Computed values

amorphous InGaZnO_x (In/Ga/Zn molar ratio 2/1/2), In atom (with a share of the trapped electrons; neighbours O at 2.02, 2.06 and 2.16 Å; nearest metal Zn at 2.70 Å; 1.62 Å from the defect) at an O vacancy (charge 0; the missing O was bonded to 1 In, 1 Ga and 1 Zn; nearest metals Ga at 1.6 Å, In at 1.6 Å, Zn at 2.0 Å, In at 3.3 Å and Zn at 3.4 Å); r2SCAN (remark: a learned potential made the glass); increase in s-electron count within the atomic sphere relative to the same atom without the defect 0.09
Pca2₁ Hf0.5Zr0.5O2 with 6.25% La on cation sites and 3.12% H on anion sites, stress-free, one quasi-random Hf15Zr15La2O62H2 cell; r2SCAN (remark: not checked against measurements); arithmetic mean of the Voigt and Reuss bulk moduli 199 GPa; modulus of rigidity (Hill average) 103 GPa
Sn-substituted Pca2₁ ZrO2, 6.25% of cation sites, clamped to the polar phase's (111) plane at 0% biaxial strain, in its own lowest orientation, one quasi-random Zr30Sn2O64 cell; HSE06 on r²SCAN+rVV10 geometries (remark: not checked against measurements); relative energy with respect to the ferroelectric Pca2_1 film 0.0 meV per formula unit
monoclinic HfO2 (P21/c), Zr on Hf's site next to a vacancy of O, charge -1, spin 1/2, on the O site with 4 Hf at a mean 2.20 Å, about C1 symmetry, nucleus: O with 2 Hf at 2.00 to 2.08 Å and 1 Zr at 2.12 Å, 2.12 Å from the atom with the most spin; PBEsol on HSE06 geometries; isotropic ¹⁷O hyperfine constant A_iso 0.57 MHz; axial component of the ¹⁷O hyperfine tensor, (A∥ − A_iso)/2 -2.89 MHz; electric quadrupole interaction constant eQV_zz/h of O-17 0.62 MHz; Voronoi spin population of the atom 0.047 electrons
GaN, defect pair of an In-on-Ga substitution and a Li-on-Ga substitution, charge -1, spin 1/2, about Cs symmetry, nucleus: Li with 4 N at 1.95 to 2.36 Å, part of the defect, 2.36 Å from the atom with the most spin; r²SCAN on HSE06 geometries; ⁷Li Fermi contact coupling A_iso -7.86 MHz; anisotropic ⁷Li hyperfine constant b (A∥ = a + 2b) 2.31 MHz; e²qQ/h for ⁷Li -0.38 MHz; Voronoi spin population of the atom 0.016 electrons
Y- and P-codoped o-HfO2 (Pca2₁), Y at 6.25% and P at 6.25% of the cation sublattice, stress-free, one quasi-random Hf28Y2P2O64 cell, uniform polarization reversal with oxygen crossing the cation planes, through Pbcm; r²SCAN+rVV10; anion switching displacement relative to the cations (mean) 0.851 Å; average dynamical charge per anion along the switching path -2.04 e
MgO (Fm-3m), Sc on Mg's site next to a vacancy of Mg, charge 0, spin 1/2, about Cs symmetry, nucleus: Sc with 6 O at 2.03 to 2.18 Å, part of the defect, 4.59 Å from the atom with the most spin; HSE06 (remark: HSE06, which gave the structure, may spread the hole too far); Voronoi spin population of the atom 0.000 electrons
reaction Ti(CH3CH(CH3)O)2* → Ti(CH3CH(CH3)O)(CH3C(CH3)O)* + H* on Si/Ti-terminated C54-TiSi2(131) (axes a < b < c); harmonic transition-state theory on optB88-vdW//rev-vdW-DF2 (remark: the same calculation in rev-vdW-DF2 missed its lab check on barriers; the barrier may be too low, as DFT didn't follow the whole path); log10 kf(200 °C) in s⁻¹ 3.4; log10 kf(300 °C) in s⁻¹ 4.9; log10 kf(400 °C) in s⁻¹ 6.0; log₁₀(k_−1/s⁻¹), reverse step, per site with θ = 1 for each reacting adsorbate, T = 300 °C 7.8
Cu2Al3 (P-3m1), free-standing 0.61 nm thick (11-20) film, 3 atomic layers; r2SCAN (remark: this method missed its lab check on elements' work functions); work function Φ 4.64 eV
MgF2 (110), ligand transfer F* + SOCl2 → Cl* + SOFCl, which hands Cl to a top Mg atom (originally bonded to 5 F), 1.58 nm² cell; r²SCAN+rVV10; atomic charge of the reacting Mg atom at the transition state from Bader analysis 1.79 e; atomic charge of the reacting F atom at the transition state from Bader analysis -0.74 e; atomic charge of the reacting S atom at the transition state from Bader analysis 1.99 e; atomic charge of the reacting Cl atom at the transition state from Bader analysis -0.77 e
a single In adatom at an A step (with a square microfacet) of Pd(111); PBEsol (remark: the same calculation in r2SCAN+rVV10 missed its lab check on barriers); terrace migration energy for hopping, upper terrace 0.095 eV; Ea for hopping along the step foot 0.340 eV; descent saddle-point energy for the hop mechanism, relative to the upper-edge adsorption site 0.384 eV; additional step-edge barrier for hopping down, taken as descent saddle energy minus terrace saddle energy 0.373 eV; step-down diffusion barrier via atomic exchange, relative to the upper-edge site 0.479 eV; Ehrlich–Schwöbel barrier via atomic exchange (saddle-point energy at the step minus that on the terrace) 0.468 eV
substitutional N on the O site in amorphous Ga-Zn-O (Ga:Zn = 1:1), at an O site originally bonded to Ga at 1.85 Å, Ga at 1.89 Å, Zn at 2.12 Å, Zn at 2.25 Å, Fermi level at the conduction band minimum, against ½N2 and ½O2; r2SCAN (remark: a learned potential made the glass; not checked against measurements, and a related check on crystals missed; a single hole may be bound too weakly; one site in one model); E^f (q = 0) 4.51 eV
amorphous InGaZnO_x (In/Ga/Zn molar ratio 3/1/1), O atom (bonded to 4 In; to 3 In without the defect; 2.96 Å from the defect) at an O vacancy (charge 0; the missing O was bonded to 2 In and 2 Zn; nearest metals In at 1.6 Å, In at 1.8 Å, Zn at 2.3 Å, Zn at 2.5 Å and Zn at 3.2 Å); r2SCAN (remark: not checked against measurements; a learned potential made the glass; includes a lasting rearrangement of the glass; with the core hole its sign may differ); initial-state ΔBE(O 1s) vs. the O mean in the defect-free film 0.52 eV; initial-state contribution to the O 1s binding energy shift, referenced to the same atom with no defect present 0.21 eV
the reaction N2O* → N2* + O* on Ru(0001) precovered with 9.8 O per nm², 1.02 nm² cell; optB88-vdW//rev-vdW-DF2 (remark: the same calculation in rev-vdW-DF2 missed its lab check on clean surfaces' barriers; the barrier may be too high, as the path starts above the reactants' lowest state); energy barrier for the surface reaction from the adsorbed initial state 0.37 eV; reverse activation barrier from the separately adsorbed products 2.66 eV; apparent activation barrier, referenced to the gas-phase reactant -0.35 eV; TS energy shift, covered minus clean surface, gas-referenced 0.82 eV
CoCl2 (bulk) (R-3m), etch reaction CoCl2(s) + H2O(g) → CoCl(OH)(g) + HCl(g); HSE06-D3(BJ)//r²SCAN+rVV10 (remark: only r2SCAN+rVV10 has a lab check's verdict); energy of the overall reaction per atom removed 3.23 eV
perovskite SrHfO3:In,Nb (1 In_Hf + 1 Nb_Hf per 8 f.u.), lowest arrangement found, stress-free, space group P-1, pseudocubic axes a ≤ b ≤ c; LDA (remark: not checked against measurements); unit cell parameter a 4.023 Å; b 4.032 Å; lattice constant c 4.042 Å; formula unit volume Vfu 65.55 Å^3; average bond angle at the anions bridging octahedra 155.6 deg; maximum deviation of the cell angles from 90° 0.5 deg
o-HfO2 (Pca2_1) anion-doped with S on 1.56% of the anion sublattice, stress-free, Hf32O63S cell, single domain, axis 1 the long one and 3 along the polarization as counted from fluorite; r2SCAN (remark: not checked against measurements); d33 -2.0 pm/V; d31 -3.5 pm/V; d32 -1.8 pm/V; d15 -3.2 pm/V; d24 7.1 pm/V; effective piezoelectric coefficient d33,f of a clamped film along c -3.55 pm/V
the reaction cyclo[CH(SiCl3)CHCHCHCH]* → cyclo[CH(SiCl2)CHCHCHCH]* + Cl* on Si-terminated Mo5Si3(110); optB88-vdW//rev-vdW-DF2 (remark: not checked against measurements); ΔE_rxn (species adsorbed separately) -1.27 eV
non-crystalline In-Ga oxide of metal composition In:Ga = 3:1, O atom (bonded to 1 In and 2 Ga; 3.77 Å from the defect) at interstitial H (charge -1; as a hydroxyl; nearest metals Ga at 2.3 Å, In at 2.6 Å, In at 2.8 Å, Ga at 3.0 Å and In at 3.3 Å); HSE06 on r²SCAN geometries (remark: such values missed their lab check; a learned potential made the glass; the structure isn't a minimum in HSE06; it may ionize in a larger cell; metals trap two of the electrons, and in HSE06 such forms are almost never as stable as charge +1; includes a lasting rearrangement of the glass); nuclear quadrupole coupling constant C_Q of ¹⁷O 4.15 MHz
amorphous In-Ga-Zn oxide (In:Ga:Zn = 4:1:1), O atom (bonded to 3 In and 1 Zn; 3.96 Å from the defect) at interstitial H (charge -1; as a hydroxyl; nearest metals In at 2.6 Å, In at 2.7 Å, In at 2.7 Å, In at 3.0 Å and In at 3.1 Å); LAK on r²SCAN geometries (remark: such values missed their lab check; a learned potential made the glass; it may ionize in a larger cell; metals trap two of the electrons, and in HSE06 such forms are almost never as stable as charge +1); nuclear quadrupole coupling constant C_Q of ¹⁷O -1.33 MHz
Si, defect pair of Au on a lattice site and Ge on a lattice site, charge 0, spin 3/2, about C3v symmetry, nucleus: Si with 3 Si at 2.34 Å and 1 Au at 2.42 Å, 2.42 Å from the atom with the most spin, mean of 3 alike; HSE06 (remark: the ground state is unsure; the isotropic part lacks core polarization); smallest-magnitude principal value of the ²⁹Si hyperfine tensor -22.7 MHz; ²⁹Si hyperfine parameter A2 (principal values ordered by magnitude) -22.8 MHz; largest-magnitude principal component of A(²⁹Si) -57.2 MHz
surface-hydroxylated bixbyite-structured Y2O3(111) bearing 3.1 bridge-bonded OH per nm², Cl atom (in Cl3Hf; bonded to Hf; accepting an H bond from O) of reacted HfCl4 (split into Cl3Hf (on O and Y) and Cl (on Y)), coverage 0.52 per nm²; PBEsol ΔSCF on r²SCAN+rVV10 geometries (remark: its lab check passed, but had no case like this; other products may be lower); EB(Cl 2p3/2) (adsorbate-free surface E_vac = 0, calibrated to one experimental line) 202.25 eV
α-Al2O3 (R-3c), defect pair of a Hf-on-Al substitution and an Y-on-Al substitution, in its lowest form at each charge; HSE06 (remark: the supercell may bias an open shell's anisotropy; not checked against measurements); slope of the defect formation energy versus biaxial strain in the (001) plane (tensile positive) for charge state 0 -791 meV/%; strain coefficient of the formation energy for uniaxial stress along [100], tension positive, charge state q = 0 -277 meV/%
substrate-free ZrO2 film with a thickness of 8 cation layers, cut parallel to the (101) plane of the polar Pca21 crystal, polar axis c, with 1 H2O taken up on each face per 37 Å² cell; one-shot HSE06 on r²SCAN+rVV10 orbitals and geometries (remark: not checked against measurements; includes the effect of the field from its faces' net charge; it may have no barrier to the lower form; only metastable); surface excess energy per unit area relative to the parent crystal and gaseous H2O at 0 K, averaged over both sides 0.898 J/m2
fluorinated (10-10)-oriented wurtzite ZnO, fluorine areal density 11.9×10¹⁴ cm⁻², ligand transfer F* + TiBr4 → Br* + TiFBr3, which hands Br to a top Zn atom (originally bonded to 4 F and 1 O), 1.34 nm² cell; rev-vdW-DF2//r²SCAN+rVV10 (remark: r2SCAN+rVV10 missed its lab check on barriers; a higher saddle may lie on the way; a lower path may exist; the barrier may be largely the molecule's release from another site; the surface is metastable, as it has a lower form); energy of the TS referenced to the separated reactants -0.54 eV; barrier for the reverse step, starting from the adsorbed products 0.75 eV
bilayer of SnSSe (Se-Sn-S from the bottom) on SnSSe (S-Sn-Se from the bottom) in AbC AbC stacking, sites lettered from the bottom, anions in capitals; optB86b-vdW (remark: not checked against measurements); in-plane rigid-layer mode frequency 18.5 1/cm; rigid-layer LBM frequency 28.7 1/cm
amorphous InGaZnO_x (In/Ga/Zn molar ratio 3/2/1), O atom (neighbours Ga at 1.84 Å (which has 4 O), Ga at 1.88 Å (4 O), Zn at 2.00 Å (5 O)), defect-free, quenched sample 8, 1 eV broadening, energy scale calibrated to ZnO's measured peak; r²SCAN with half a core hole (remark: such values missed their lab check; a learned potential made the glass); onset energy of the oxygen K-edge NEXAFS spectrum at the 0.25 Mb level 532.78 eV; E_centroid (O K-edge XAS, 528–548 eV) 539.19 eV; energy position of peak 1 of 2 in the O K-edge X-ray absorption near-edge structure 535.5 eV; energy of the 2nd of 2 maxima in the oxygen K-edge X-ray absorption spectrum 537.7 eV
Hf0.5Zr0.5O2 (polar orthorhombic Pca2₁) doped with Ba on 6.25% of the cation sublattice and charge-balanced by vacancies on 3.12% of O sites, (111) film at 0% biaxial strain, one quasi-random Hf15Zr15Ba2O62 cell, uniform polarization reversal with oxygen crossing the cation planes, through Pbcm; PBEsol (remark: not checked against measurements); ferroelectric switching barrier 126.1 meV per formula unit; ΔE(reversed − initial), same dopant site occupancy 0.1 meV per formula unit; Ps = ΔP/2 along the c axis 60.6 μC/cm2
5-atom Au cluster on the bare RuO2(110) surface, unreacted with the surface; r²SCAN+rVV10 (remark: this method missed its lab check; the slab's magnetism may be an artefact); energy difference between heaped or upright and flat-lying structures (former minus latter) 0.11 eV
α-quartz SiO2, defect pair of an Al-on-Si substitution and a vacancy on the O sublattice, net spin 1 μB at charge 0 and 0 μB at charge -1; HSE06 + one-dimensional multiphonon theory (remark: one charge is never the lowest (negative U); such values missed their lab check badly, and real capture can be far faster); electron trapping cross-section at 300 K, direct multiphonon mechanism, trap charge 0 before capture 1e-18 cm²; electron trapping cross-section at 150 K, direct multiphonon mechanism, trap charge 0 before capture 1.6e-19 cm²; electron trapping cross-section at 450 K, direct multiphonon mechanism, trap charge 0 before capture 6.2e-18 cm²; direct multiphonon electron capture coefficient at 300 K for the defect in charge state 0 1.7e-11 cm³/s; activation energy of the electron capture cross-section near 300 K, charge state 0 0.10 eV
zinc blende AlN with Fe on 8.33% of the cation sites, stress-free, one quasi-random Al44Fe4N48 cell; r2SCAN (remark: not checked against measurements); a lattice parameter 4.385 Å
Se vacancy–H complex near the amorphous Al2O3/monolayer WSe2 interface, 1.6 Å into the monolayer WSe2 from interface 1; HISS (remark: one site in one model; shallow levels aren't counted; the passivant doesn't stay bonded at the defect; includes a wider rearrangement of the stack; the defect moves or rebonds away from this site; its depth differs with its charge); lowest-energy charge state when the Fermi level lies at the monolayer WSe2 valence-band edge 1 e; most stable charge state for EF at the CBM of single-layer WSe2 -1 e